First-principles data

Calculations on CuSr2O2Cl (space group R-3m, No. 166) with HSE06 yield a calculated band gap of 4.21 eV.
Calculations on In5AlP4As2 (space group P3m1) (+2.4% biaxial strain in the (0001) plane) with GW (G₀W₀@HSE06) yield a calculated band gap of 1.29 eV.
With r2SCAN, we obtain for AlPdBaSi2 (space group I-4m2, No. 119) (using the CaPdAlSi2 cell parameters) a calculated band gap of 0.00 eV.
With r2SCAN+SOC, we obtain for Mo2Ge (space group P4/nmm, No. 129) a calculated band gap of 0.00 eV.